amorphous phase of InGaZnO4, reaction In-O + HF → In-F + H-O of one molecule with one In-O bond, at one 2.13 Å bond picked as typical, with the attacked In bonded to 6 O, and the leaving O to 1 Ga and 2 In at angles of 98° and 136° to the bond, before the molecule comes by r2SCAN+rVV10 (remark: a learned potential made the glass) => Bader charge of the attacked In 1.92 e, Bader charge of the leaving O -1.29 e